Ru(0001), with a quarter layer of O in hcp hollows (2×2), surface Ru atom (bonded to 9 Ru, and to N of the adsorbate; 1.2 Å below the adsorbate-free surface's top heavy atom) beside intact adsorbed benzotriazole, coverage 0.99 per nm²
functional: r2SCAN+rVV10
shortest bond length Ru-Ru: 2.56 Å
longest bond length Ru-Ru: 2.75 Å
bond length Ru-N (to the adsorbate): 2.05 Å